formula, space group, functional, remark, formation energy referenced to the F-43m phases of SiGe and SiC [meV atom⁻¹]
Si₂GeC, P-4m2, optB88-vdW, doubtful: the cell and its end members may not have kept one structure, 450.2